We ran r2SCAN on the neutral v$_{O}$ defect in jervisite (NaScSi$_{2}$O$_{6}$) (under oxygen-rich conditions) and found that its ΔE$_{f}$ is 6.13 eV. We ran r2SCAN0 on BaBiHf$_{7}$O$_{16}$ (P1) and found that its calculated min. direct gap is 3.33 eV, its crystal density is 9.65 g cm⁻³ and its energy above the convex hull of competing phases is 105 meV/atom. When Cs$_{3}$Mo$_{2}$N$_{5}$ (I4$_{1}$) is calculated with r2SCAN, the bulk elastic modulus is 36 GPa. We ran r2SCAN on Mo$_{16}$Ni$_{31}$Os (Fmm2) and found that its enthalpy of formation is -0.03 eV atom⁻¹. We ran r2SCAN on a dilute Cu impurity in Zr$_{7}$In$_{3}$N$_{2}$ (Cmmm) and found that its Cu solution energy E$_{sol}$ is 0.15 eV, its heat of solution of copper at its solubility limit is 0.48 eV, its misfit volume of Cu is -6.0 Å³ and its change in heat of solution ΔH$_{sol}$ on going from the elemental reference to saturation is 0.33 eV. As measured, As2O3 (senarmontite type, Fd-3m) has a static permittivity of 3.3. When As$_{2}$O$_{3}$ (P2$_{1}$) is calculated with r2SCAN+D4, the low-frequency dielectric constant is 7.0. We ran r2SCAN on AlS (P6$_{3}$/mmc) and found that its crystal density is 2.16 g cm⁻³, its energy above the convex hull of competing phases is 18 meV/atom and its E$_{coh}$ per atom is 4.29 eV atom⁻¹. When Sr$_{15}$CuGe$_{16}$O$_{48}$ (I4mm) is calculated with r2SCAN, the bulk elastic modulus is 184 GPa.